## PdCaSr (P2_1/m)
r2SCAN+rVV10 results
electrons per atom (filled shells, Pd 4d): 9.7
band centre from the Fermi level (filled shells, Pd 4d): -2.90 eV

## ErMo(CN)8·4H2O (P4/nmm)
r2SCAN+rVV10 shifted to the HSE06 gap results
refractive index at long wavelengths: 1.69
electronic permittivity: 2.85
refractive index at 589 nm: 1.75
birefringence at long wavelengths: 0.008
birefringence at 589 nm: 0.041
onset of direct absorption at 1 per μm: 2.40 eV

## Ga2Ba2Ge (C2/m)
DFT (r2SCAN) results
plasma frequency: 2.33 eV
rms Fermi velocity: 3.91 ×10⁵ m/s
resistivity times mean free path: 37.6 ×10⁻¹⁶ Ω m²
lowest plasma frequency: 1.48 eV
highest plasma frequency: 3.41 eV
resistivity times mean free path along best axis: 18.9 ×10⁻¹⁶ Ω m²

## In2AgLa (I4/mmm)
DFT (r2SCAN) results
mean Bader charge (La): 1.33 e
mean Bader charge (Ag): -0.65 e
mean Bader charge (In): -0.34 e

## Nb3GaO9 (Pmc2_1)
DFT (r2SCAN) results
energy above hull: 90 meV/atom
cohesive energy: 6.32 eV/atom
density: 5.21 g/cm³

## PmAgCs2I6 (P-3m1)
r2SCAN+rVV10 results
hole mass (in the ab plane): 1.3 m_e
hole mass (along c): 4.1 m_e

## Pd6NbMg (P4/mmm)
DFT (r2SCAN) results
colour CIELAB (L*): 83
colour CIELAB (a*): -1
colour CIELAB (b*): 1
colour CIELAB (C*): 2

## AuNbZrHf (P4mm)
DFT (r2SCAN) results
reflectance (450 nm): 49 %
reflectance (550 nm): 55 %
reflectance (633 nm): 59 %
reflectance (650 nm): 60 %